Calculated properties

Formula & Space group & Case & Method & Remark & Result \\
\hline
tetragonal La₃W₂N₆ & I4/mmm & neutral lanthanum monovacancy (V_La) (9-fold site), calculated in a cell of 33 atoms & HSE & - & density of electronic states g(E) within roughly 0.4 eV on either side of the Fermi level 0.236 states/eV per atom \\
tetragonal silver tantalate(101) & P4/mbm & 4.8 Å thick film & r²SCAN & - & surface formation energy 0.72 J/m² \\
Zr4AuSnC2 & P-6m2 & Zn substituting for Au, 1 in 4 & r²SCAN & - & density of electronic states g(E) within roughly 0.4 eV on either side of the Fermi level 0.492 states/eV per atom \\
monoclinic Cd₃Zn₃S₂Se₄ & Cm & - & BEEF-vdW & - & calculated largest Eg near the Fermi energy 1.085 eV; calculated occupied-unoccupied gap 1.085 eV \\
monoclinic Y₈C₄Bi & C2/m & neutral interstitial yttrium (Yᵢ), calculated in a cell of 26 atoms & HSE12s & - & density of electronic states g(E) within roughly 0.4 eV on either side of the Fermi level 0.623 states/eV per atom \\
tetragonal IrIn₃ & P4₂/mnm & silver-on-indium substitution (Ag_In) (8-fold site), substitution level 1/24 & BEEF-vdW & - & density of electronic states g(E) within roughly 0.4 eV on either side of the Fermi level 0.336 states/eV per atom \\
cubic CsVF₃ & Pm-3m & - & DFT-LDA & - & maximum atom-resolved spin moment 2.677 Bohr magnetons \\
tetragonal ZrPd₅Ag₂(100) & I4/mmm & 4.0 Å thick film & r²SCAN & - & mean nearest-neighbour (NN) spacing 2.682 Å; film thickness measured between the outermost atomic centers 2.162 Å; shortest interatomic distance 2.577 Å \\
In5AlP3As3 & P1 & neutral P vacancy (site 3 of 3), 24-atom cell, from the pure elements & TM & doubtful: it includes the strain energy of another functional's geometry & defect formation enthalpy ΔHf 2.66 eV \\
hexagonal ditungsten trinitride & P6₃/mmc & free-standing 2D crystal, 3 monolayers & HSE06+D3(BJ) & - & WF 7.45 eV \\
tetragonal Rb₃ZnH₅ & I4/mcm & antimony-on-zinc substitution (Sb_Zn), substitution level 1/4 & vdW-DF-C09 & - & total spin moment ms of the cell 1 Bohr magnetons; maximum atom-resolved spin moment 0.356 Bohr magnetons \\
orthorhombic Ni₅Si₂ & Cccm & - & r²SCAN+rVV10 & - & density of electronic states g(E) within roughly 0.4 eV on either side of the Fermi level 0.571 states/eV per atom \\
orthorhombic cesium tetrafluoroborate(001) & Pnma & 11.5 Å thick film & GGA-PBEsol & - & calculated Eg (direct) 7.492 eV \\
monoclinic Zr₂TiTe₆ & C2/m & free-standing 2D crystal, 1 layer thick & rMS-RPBEl & - & calculated energy gap 0.00 eV \\
tetragonal FeCuAl(100) & P4/nmm & 5.8 Å thick film & GGA-PBEsol & - & density of electronic states g(E) within roughly 0.2 eV on either side of the Fermi level 0.643 states/eV per atom; DOS spin polarization near EF -42.33 %; maximum atom-resolved spin moment 2.717 Bohr magnetons \\
orthorhombic YAsS(010) & Pnma & 7.5 Å thick film & DFT-LDA & doubtful: it includes the strain energy of another functional's geometry & surface formation energy 1.19 J/m² \\
Ru2NiAg & Cmmm & In substituting for Ru, 1 in 18 & GGA-PBEsol & - & density of electronic states g(E) within roughly 0.4 eV on either side of the Fermi level 1.355 states/eV per atom \\
orthorhombic Zr₂ZnSi(010) & Amm2 & 9.5 Å thick film & vdW-DF3-opt2 & - & WF 4.02 eV \\
tetragonal Ba₂Au₄GaGe₃ & P-4m2 & neutral interstitial hydrogen atom (Hᵢ), 30-atom simulation cell, with respect to the elemental phases & PET-OMat-S (machine-learned potential) & - & defect formation enthalpy ΔHf 0.22 eV \\
monoclinic Mn₂Ru₅RhGa₄ & Cm & - & r²SCAN & not the ground state & average distance between Rh and its 8 nearest neighbours 2.609 Å; average distance between Ru and its 8 nearest neighbours 2.592 Å \\
monoclinic BaO₆Br₂(010) & C2/c & 8.1 Å thick film & r²SCAN+rVV10 & - & ionization energy 7.74 eV \\
hexagonal Ni₅Si₃ & P6₃/mcm & iron-on-nickel substitution (Fe_Ni) (8-fold site), substitution level 1/20 & HSE & - & ΔE_sub 1.69 eV \\
triclinic CsGeTaS₅(010) & P-1 & 13.2 Å thick film & HSE & - & EA 3.61 eV \\
triclinic Bi₂Sb₄Se₃Te₆ & P1 & arsenic-on-selenium substitution (As_Se) (next to 1 Bi and 5 Sb), substitution level 1/6 & rVV10 & - & ΔE_sub 1.15 eV \\